Compound & Space group & Method & Remark & Formation energy [eV/atom] & observed \\
\hline
orthorhombic YAlC & #63 & PET-OMAD-S (machine-learned potential) & - & -0.45 & - \\
CrIr2 & P-62m & DFT-PBEsol & - & -0.16 & - \\
monoclinic PdV$_{2}$S$_{2}$Se$_{4}$ & #12 & rVV10 & - & -0.59 & - \\
orthorhombic Sc$_{3}$Cu & #71 & DFT (LDA) & doubtful: it includes the strain energy of another functional's geometry & -0.09 & - \\
monoclinic Bi$_{2}$In$_{2}$Te$_{3}$S$_{3}$ & #6 & SCAN+rVV10 & - & -0.34 & - \\
La2Au4Zn2AlGa & C222 & DFT (LDA) & doubtful: it includes the strain energy of another functional's geometry & -0.62 & - \\
Rh3Cu3Ag & Cmcm & MACE-MPA-0 (machine-learned potential) & - & 0.10 & - \\
monoclinic ordered In$_{0.5}$Ga$_{0.5}$P & #8 & r2SCAN+rVV10 & - & -0.41 & - \\
tetragonal AgGaS$_{2}$ & - & DFT (r2SCAN) & - & -0.64 & formation enthalpy -302.8 kJ/mol (298 K, EMF) \\
monoclinic Cs$_{3}$Tl$_{2}$GaO$_{6}$ & #12 & DFT (r2SCAN) & - & -1.25 & - \\
monoclinic InGa$_{2}$P$_{3}$ & #5 & MACE-MPA-0 (machine-learned potential) & - & -0.35 & - \\
rhombohedral Ag$_{2}$TcI$_{6}$ & #148 & rev-vdW-DF2 & doubtful: it includes the strain energy of another functional's geometry & -0.37 & - \\
orthorhombic Sr$_{2}$IrO$_{3}$ & #71 & DFT-PBEsol & - & -2.06 & - \\
triclinic Re$_{2}$SSe$_{2}$Te & #2 & LAK & doubtful: it includes the strain energy of another functional's geometry & -0.35 & - \\
tetragonal Ti$_{2}$RuNiSb$_{2}$ & #122 & DFT (r2SCAN) & - & -0.70 & - \\
triclinic Y$_{6}$Pb$_{3}$GeSi$_{4}$ & #1 & PET-OMAD-S (machine-learned potential) & - & -0.64 & - \\
monoclinic In$_{4}$Ga$_{4}$As$_{3}$Sb$_{5}$ & #8 & r2SCAN+D3(BJ)-ATM & - & -0.25 & - \\
triclinic BaSr$_{3}$Sn$_{2}$Te$_{6}$ & #1 & SOGGA & doubtful: it includes the strain energy of another functional's geometry & -1.16 & - \\
tetragonal RbSrSb & #129 & TM & - & -0.78 & - \\
thortveitite-type Cd$_{2}$V$_{2}$O$_{7}$ & - & DFT (r2SCAN) & - & -2.17 & - \\
orthorhombic Y$_{7}$Ir$_{2}$Te$_{2}$ & #44 & DFT-PBEsol & - & -0.93 & - \\
monoclinic In$_{5}$GaP$_{4}$As$_{2}$ & #8 & DFT-PBEsol & - & -0.22 & - \\
orthorhombic Y$_{2}$IrSi & #38 & DFT (r2SCAN) & - & -0.95 & - \\
monoclinic SnGeBi$_{2}$Se$_{5}$ & #8 & hybrid DFT (HSE06) & - & -0.31 & - \\